First-principles data

InGaZnO4 in the amorphous phase, O atom (bonded to 2 In and 2 Zn; 3.19 Å from the defect) at an O vacancy (charge +2; the missing O was bonded to 1 In and 2 Ga; nearest metals Ga at 1.9 Å, Ga at 2.2 Å, In at 2.3 Å, Zn at 2.8 Å and Zn at 2.9 Å)
functional: HSE06 on r2SCAN geometries
remark: such values missed their lab check; a learned potential made the glass
¹⁷O QCC (C_Q): 2.50 MHz